Computed values

| Crystal | System | Theory | Remark | Doping-induced change in the vacuum level difference (positive polar surface minus negative polar surface) [eV] |
|---|---|---|---|---|
| free-standing (001) slab of polar orthorhombic (Pca21) ZrO<sub>2</sub> with 6 cation layers | polar axis ∥ c, per 1×2 cell of 53 Å²: 2 OH⁻ on the positive face, 2 H⁺ on the negative face, 2 Y-for-Zr substitutions, 1 O vacancy, with Y in the surface cation layer at the positive end of the polarization | PBEsol on r2SCAN+rVV10 geometries | not checked against measurements; includes a lasting rearrangement of the host; sensitive to the arrangement of H | 0.15 |